Computed values

Crystal  Case  Theory  Electron affinity [eV]
GeSe  sheet, +2% uniaxial strain in its plane, at right angles to a shortest lattice vector, other dimensions held  DFT-LDA  3.66
TiS3  two-dimensional crystal  DFT-LDA  5.39